Computed values

[BEEF-vdW, on RPBE's structures] 1T-titanium diselenide, (0001) slab: E_ads of OOH (BEEF-vdW) = 4.90 eV
[BEEF-vdW, on RPBE's structures] BaSn2 in P-3m1, (01-11) slab: E_ads of OOH (BEEF-vdW) = 2.15 eV